DFT results

According to optB86b-vdW, the (100) Li2PbGeSe4 surface in I-42m (3.4 Å thick) has an ionization energy of 5.80 eV.

According to EV93, a sheet of HfPt4S4Se6 in Cm (1 layer) has an ionization energy of 4.95 eV.

At the SG4 level, the (010) CsKC2 surface in Pnma (5.9 Å thick) shows an ionization energy of 2.79 eV.

At the rMGGAC level, a freestanding sheet of Hf3ZrS8 in R-3m (number of layers: 2) shows an ionization energy of 6.97 eV.